First-principles data

V3TiC2Ge2 [#156], neutral vanadium monovacancy (site 3 of 3), 32-atom host supercell by vdW-DF3-opt1 => DOS within ~0.4 eV of EF 0.559 states/eV per atom
ordered YPt2Ge1.5Si0.5 [#115], neutral hydrogen interstitial, 30-atom host supercell by r2SCAN+D3(BJ)-ATM => DOS within ~0.4 eV of EF 0.357 states/eV per atom
NiLa2Sb [#62] by PBEsol => DOS within ~0.4 eV of EF 0.831 states/eV per atom, polycrystalline shear modulus in the Voigt-Reuss-Hill approximation 27.28 GPa, Hill Young's modulus EH 71.19 GPa, VRH Poisson's ratio 0.305, polycrystalline P-wave velocity 3.681 km s⁻¹, shear sound speed (polycrystalline) 1.950 km s⁻¹
SnHfS2Te2 [#164] by LDA (remark: doubtful) => DOS within ~0.4 eV of EF 0.229 states/eV per atom
Mn2CoPtNi2Al2 [P-4m2] by PBEsol => DOS within ~0.4 eV of EF 0.527 states/eV per atom, spin polarization P close to the Fermi level 9.25 %, largest single-site spin moment (m_max) 3.177 μ_B
TaNbCo3Cu [Amm2], Mo substituting for Ta, 1 in 6 by HSE06 (remark: doubtful: the cells may differ in a second way, such as a distortion that only some of them made, so their differences needn't come from the stated change) => DOS within ~0.4 eV of EF 0.596 states/eV per atom
AlCu2Ti [#194] by rev-vdW-DF2 => DOS within ~0.4 eV of EF 0.469 states/eV per atom
Al6NiCuTi4 [#164] by PBEsol => DOS within ~0.4 eV of EF 0.863 states/eV per atom, spin polarization P close to the Fermi level -6.77 %, polycrystalline shear modulus in the Voigt-Reuss-Hill approximation 94.75 GPa, Hill Young's modulus EH 228.8 GPa, largest single-site spin moment (m_max) 0.425 μ_B, energy relative to the composition-weighted average of Ti2NiAl3 and Ti2CuAl3 in their P63/mmc forms -1.525 meV/atom
In5CoY [#123], neutral indium-on-yttrium antisite defect, 28-atom host supercell by LDA => DOS within ~0.4 eV of EF 0.488 states/eV per atom
InAl2PdRh2Zr3 [#38] by MS-PBEl => DOS within ~0.4 eV of EF 0.477 states/eV per atom, energy relative to the composition-weighted average of Zr3Rh2PdAl3 and Zr3Rh2PdIn3 in their P-62m forms -4.272 meV/atom
HfNbNiGe2 [C2/m] by PBEsol => DOS within ~0.4 eV of EF 0.502 states/eV per atom
Co4FeMn5 [#123] by r2SCAN (remark: doubtful) => DOS within ~0.4 eV of EF 0.714 states/eV per atom, spin polarization P close to the Fermi level 69.36 %, largest single-site spin moment (m_max) 3.255 μ_B
Ga4ZnMn5 [#123], germanium-for-gallium substitution (site 1 of 2), 25% Ge substitution by LDA => DOS within ~0.4 eV of EF 0.703 states/eV per atom, spin polarization P close to the Fermi level -30.16 %, total magnetization of the cell 11.38 μ_B, largest single-site spin moment (m_max) 2.365 μ_B
ordered SrCuSc0.5Al0.5N [#74] by SOGGA11 => DOS within ~0.4 eV of EF 0.264 states/eV per atom
Nb4MoS10 [R3m], neutral Nb vacancy (site 4 of 4), 45-atom cell by r2SCAN+D3(BJ)-ATM => DOS within ~0.4 eV of EF 0.472 states/eV per atom
NiCr2B2 [#127], neutral boron-on-nickel antisite defect, 40-atom host supercell by r2SCAN => DOS within ~0.4 eV of EF 0.680 states/eV per atom